| compound | case | theory | nearest-neighbour C_ads–Ru_surf distance [Å] | maximum Ru-C bond length within the adsorbate [Å] | longest intra-adsorbate C-C bond length [Å] |
|---|---|---|---|---|---|
| Ru(C6H6)(chd) adsorbed on Ru(0001) precovered with 7.5 O per nm² | 1.59 nm² cell, chd: 1,3-cyclohexadiene | rev-vdW-DF2 | 2.27 | 2.31 | 1.54 |